DFT results

Cd5S2Te3 [No. 44] by HSE06 => formation energy -0.64 eV per atom
YLaSi2 [No. 38] by r2SCAN => formation energy -0.82 eV per atom
Sr2LuAgF8 [I4/mmm] by r2SCAN+D3(BJ)-ATM => calculated band gap 3.75 eV
Ni8LiCu3 [No. 164] by HSE06 => net magnetic moment 0.47 μB per atom
Nb8AsP7 [No. 35], (010) biaxial strain, ε = +1.6% by PBEsol => lowest optical phonon at the zone centre (negative if imaginary) 87.35 cm⁻¹
CaAuZn2Si [No. 107], -3.6% [100] uniaxial strain by HISS => volume 18.6 Å³ per atom
half-Heusler TiCoSb [No. 216], (001) biaxial strain, ε = +1.5% by LDA (remark: doubtful) => mean electron effective mass 2.25 electron masses
Mg5CdS2Se2Te2 [No. 1], cell parameters taken from Mg5ZnS2Se2Te2 by r2SCAN => lowest optical phonon at the zone centre (negative if imaginary) 44.59 cm⁻¹
LaTaO4 [No. 125] by r2SCAN => formation energy -3.49 eV per atom
Zr3CuAl3Ge2 [No. 189] by LDA => calculated band gap 0.00 eV
MgTe [No. 166] by r2SCAN+D3(BJ) => lattice constant a 4.617 Å, lattice constant c 21.32 Å, density 3.845 g/cm³, mean distance to the nearest neighbour 2.779 Å, shortest distance from Mg to its first shell of neighbours 2.779 Å, longest distance from Mg to its first shell of neighbours 2.882 Å [observed: MgTe (wurtzite, P63mc): density 3.85 g/cm³]
V3Fe5 [No. 155] by r2SCAN (remark: doubtful) => density of states within about 0.2 eV of the Fermi level 0.551 states/eV per atom, spin polarisation near the Fermi level -4.53 %, largest spin moment on one atom 2.458 μB